First-principles data

When a Zn atom (bonded to 4 O; 2.78 Å from the defect) at interstitial H (charge -1; as a hydroxyl; nearest metals In at 2.6 Å, Zn at 2.6 Å, Ga at 2.7 Å, In at 2.7 Å and In at 2.7 Å) in amorphous InGaZnO4 is calculated with r2SCAN (remark: not checked against measurements; a learned potential made the glass; metals trap two of the electrons, and in HSE06 such forms are almost never as stable as charge +1; without the cell's charged background, about 0.2 eV higher per unit of positive charge; with the core hole its sign may differ), the initial-state Zn 1s core-level shift (CLS) from the mean Zn binding energy in the defect-free film is -0.35 eV and the initial-state Zn 1s core-level binding energy shift relative to the same atom in the defect-free structure is -0.07 eV. When F on O's site in amorphous In-Ga-Zn oxide (In:Ga:Zn = 5:1:3) (at an O site originally bonded to Zn at 2.06 Å, In at 2.09 Å, In at 2.12 Å, In at 2.46 Å) is calculated with HSE06 (remark: a learned potential made the glass; not checked against measurements; one site in one model), the reaction energy for filling the oxygen vacancy with ½F$_2$ (charge state 0 → +1, Fermi level at the CBM, negative if favorable) is -4.52 eV. We ran CCSD(T)//ωB97X-D3(BJ) on dissociative ionization of gaseous MoSCl$_4$ into MoCl$_4$ + S⁺ + 2 e⁻ by electron impact (remark: not checked against measurements; some of this molecule's thresholds have a large triples correction) and found that its thermodynamic threshold energy at 0 K is 13.18 eV. When the reaction N2H4* → NH2NH* + H* on Mo(110) precovered with 7.1 F per nm² (1.12 nm² cell) is calculated with r2SCAN+rVV10//rev-vdW-DF2 (remark: the same calculation in rev-vdW-DF2 missed its lab check on clean surfaces' barriers; the layer rearranges into a higher form than its reference, and a lower one may exist), the E$_{TS}$ − E$_{IS}$, with the adsorbed reactant as initial state is 0.91 eV, the reverse E$_a$ relative to isolated adsorbed products is 1.68 eV and the coverage-induced shift of the transition-state energy from its clean-surface value, both relative to the gas phase is 0.12 eV.